PBE run on Si2CGe (P3m1, No. 156), (11-20) slab, 7.1 Å slab finished: theoretical band-gap energy = 0.36 eV
rSCAN run on ordered Si0.5Ge0.5 (Iba2, No. 45) (remark: doubtful: it includes the strain energy of another functional's geometry) finished: heat of formation = 0.21 eV/atom
PBE+D3(BJ) run on TaSnS3Se (Pm), sheet, 1 layer finished: average nearest-neighbour interatomic distance = 2.492 Å, distance between the outermost atomic planes = 3.002 Å, cell parameter a = 3.578 Å, length of lattice vector b = 6.537 Å
HSE06+D3(BJ) run on CdZn2SSe2 (Cm, No. 8), (010) slab, 6.1 Å slab finished: theoretical band-gap energy = 2.83 eV
PBE run on NbTiO4 (I-4m2), (100) surface, 3.9 Å film finished: surface energy σ = 0.48 J m-2
PET-OMat-S (machine-learned potential) run on ordered InP0.5As0.25Sb0.25 (P1, No. 1) finished: mean atomic volume = 29.6 Å^3/atom
r2SCAN run on ordered Ge0.375Si0.625 (Pmm2, No. 25), germanium-site antimony (site 1 of 3), 1-in-12 replacement finished: theoretical largest Eg near the Fermi energy = 0.617 eV, theoretical HOMO-LUMO gap = 0.000 eV
LDA run on Mn2FeSn (Ama2), (100) surface, 6.3 Å film finished: work function Φ = 4.77 eV
WC run on Be3LaYAs4 (beryllium lanthanum yttrium arsenide) (P-6m2, No. 187) finished: elastic modulus C33 = 114.3 GPa, elastic modulus C44 = 25.80 GPa
PBE run on ordered Cd0.5Mg0.5O (P3m1, No. 156), magnesium-site gallium, 1-in-9 replacement finished: cell parameter a = 3.429 Å, lattice constant c = 5.727 Å, ⟨dNN⟩ (dopant site, 4-fold coordination) = 1.929 Å, per-atom volume change ΔV/V0 = 0.253 %
PBEsol run on ordered AlP0.8As0.2 (Imm2, No. 44), (100) slab, 3.9 Å slab finished: ionization energy = 5.97 eV
PBE run on ordered Ni2PtGe0.5Si2.5 (Pm, No. 6) finished: heat of formation = -0.44 eV/atom
PBEsol run on PbSi2Ge3 (Cm, No. 8), silicon-site aluminum (site 2 of 4), dopant: Al, 25% finished: electronic density of states near the Fermi level (within about 0.4 eV) = 0.190 states/eV per atom
r2SCAN run on CaMgHf2P4 (calcium magnesium hafnium phosphide) (P4/mmm, No. 123), neutral native calcium interstitial, 32-atom supercell finished: electronic density of states near the Fermi level (within about 0.4 eV) = 0.160 states/eV per atom
r2SCAN run on ordered SnSi1.5Ge0.5C2 (Cm, No. 8), neutral krypton interstitial defect, 30-atom supercell finished: electronic density of states near the Fermi level (within about 0.4 eV) = 0.105 states/eV per atom
r2SCAN run on GaAl2PSbAs (P1) finished: heat of formation = -0.47 eV/atom
r²SCAN+rVV10 run on C (Fd-3m), (110) surface, 11.4 Å film, hydrogen-capped finished: electron affinity = 0.69 eV
LDA run on Na6SbBi (P-6m2, No. 187), (11-20) slab, 8.0 Å slab finished: work function Φ = 3.75 eV
PBEsol run on SiTiN2 (R-3m, No. 166) finished: electronic density of states near the Fermi level (within about 0.4 eV) = 0.206 states/eV per atom
PBE run on W2AlN (tungsten aluminum nitride) (P6_3/mmc, No. 194), (10-10) slab, 4.9 Å slab finished: surface energy σ = 1.84 J m-2
r2SCAN run on Ti3CN2 (C2/m), neutral Ti vacancy (site 3 of 4), 36-atom cell finished: mean outward NN displacement Δr around the defect = 0.069 Å, largest displacement of a host atom = 0.106 Å
r2SCAN run on Ag-Cu compound AgCu (R-3m, No. 166), (11-20) slab, 5.5 Å slab finished: work function Φ = 4.24 eV
PBE run on wurtzite InAs (P63mc), (10-10) surface, 11.3 Å film finished: surface energy σ = 0.38 J m-2; vs experiment: InAs (F-43m): surface energy 0.43 J/m² (single crystal, (110) face, indentation)
PBEsol run on Sn2PbSi (tin lead silicide) (P2_1/m, No. 11), lead-site gallium, 1-in-8 replacement finished: electronic density of states near the Fermi level (within about 0.4 eV) = 0.197 states/eV per atom